DFT results

The Au_i defect in monoclinic hafnium oxide (No. 14) (charge +2, spin 1/2, about Ci symmetry, nucleus: O with 1 Au at 2.10 Å and 3 Hf at 2.18 to 2.21 Å, 2.1 Å from the atom with the most spin, mean of 2 alike) was studied in PBEsol on HSE06 geometries (remark: this charge is never the stable one), where its isotropic ¹⁷O hyperfine coupling a equals -43.5 MHz, its axial ¹⁷O hyperfine coupling b (A∥ = a + 2b) equals -22.5 MHz, its quadrupole coupling eQVzz/h of ¹⁷O equals -5.10 MHz and its net spin on the atom (in its Voronoi cell) equals 0.137 electrons. Within r²SCAN, an In atom (bonded to 5 O; to 6 O without the defect; 3.96 Å from the defect) at an O vacancy (charge 0; the missing O was bonded to 1 In and 2 Ga; nearest metals Ga at 1.5 Å, In at 1.7 Å, Ga at 2.9 Å, In at 3.0 Å and Zn at 3.2 Å) in amorphous In-Ga-Zn-O (In:Ga:Zn = 4:2:3) (remark: not checked against measurements; a learned potential made the glass; with the core hole its sign may differ) is found to have an initial-state In 1s binding-energy shift (relative to its element's mean in the defect-free film) of 0.32 eV and an initial-state In 1s binding-energy shift (relative to the same atom without the defect) of 0.10 eV. fcc Ir(111) with a single N adatom per supercell (slab supercell with a 102 Å² surface area per side) was studied in r²SCAN (remark: not checked against measurements), where its fraction of reflected electrons that keep their in-plane wavevector equals 0.61 and its fraction of electrons reflected into another band equals 0.43. Within PBE0-D3(BJ)//ωB97X-D3(BJ), the gas-phase ion-pair formation e⁻ + C6F14 → CF3CFCF2CF2CF2CF3⁺ (rearranged) + F⁻ + e⁻ (parent molecule: perfluorohexane) (remark: not checked against measurements) is found to have a thermochemical threshold energy at 0 K of 10.94 eV.